- cubic KO3Ta, substitutional titanium on the potassium site, on 1 of 8 sublattice sites: PBEsol (remark: doubtful: the moment doesn't fit the electron count, so bands are partly filled on this k-mesh) net spin moment of the cell 1.897 μB, largest spin moment on one atom 1.222 μB
- Rb2LiLuCl6 [#225], O_Cl, 1 in 24: BEEF-vdW net spin moment of the cell 0.999 μB, largest spin moment on one atom 0.694 μB
- K2H6CoP2O8 [#12], neutral Va_H (next to 1 P), 38-atom cell: PBEsol net spin moment of the cell 5 μB, largest spin moment on one atom 2.466 μB
- La2GeMoO8 [I-4], In substituting for Ge, 1 in 5: RS-DDH net spin moment of the cell 1 μB
- TiMo3S7Te [P3m1], Ta substituting for Mo (site 3 of 3), 1 in 9: HSE12 net spin moment of the cell 2.994 μB, largest spin moment on one atom 0.578 μB
- ZnB2C8N8, neutral Va_C (site 1 of 2) in a sheet, 19-atom cell: PBEsol+U net spin moment of the cell 2 μB, largest spin moment on one atom 1.229 μB
- rock-salt SrO [#225], Ti_Sr, 1 in 16: PBEsol (remark: doubtful) net spin moment of the cell 1.78 μB, largest spin moment on one atom 1.075 μB
- Na3InSb2 [#14], Ge_Sb (site 3 of 4), 1 in 16: LDA (remark: doubtful) net spin moment of the cell 0.334 μB, largest spin moment on one atom 0.045 μB
- BaP2O4H4 [Ccce], Cl substituting for O, 1 in 16: rVV10 net spin moment of the cell 1 μB, largest spin moment on one atom 0.153 μB
- brownmillerite-type Ca2Al2O5, Co_Ca, 1 in 8: r2SCAN net spin moment of the cell 3 μB, largest spin moment on one atom 2.633 μB
- Mg5SSe4 [Immm], As substituting for S, 1 in 7: r2SCAN net spin moment of the cell 1 μB, largest spin moment on one atom 0.417 μB
- MgGeP2O8 [C2/m], neutral H interstitial, 48-atom cell: LDA (remark: doubtful) net spin moment of the cell 0.018 μB, largest spin moment on one atom 0.003 μB
- anatase (TiO2), Mg_Ti, 1 in 10: HLE17 net spin moment of the cell 2 μB, largest spin moment on one atom 0.217 μB
- VSb2Se4 [#12], neutral Va_Sb (site 1 of 2), 28-atom cell: r2SCAN net spin moment of the cell 9 μB, largest spin moment on one atom 2.480 μB
- BaYBSe4 [#11], I_Se (site 1 of 3), 1 in 16: optB88-vdW net spin moment of the cell 1 μB, largest spin moment on one atom 0.311 μB
- Ca2Nb2O7 [Fd-3m], Y substituting for Ca, 1 in 8: PBEsol (remark: doubtful: the moment doesn't fit the electron count, so bands are partly filled on this k-mesh) net spin moment of the cell 0.555 μB, largest spin moment on one atom 0.113 μB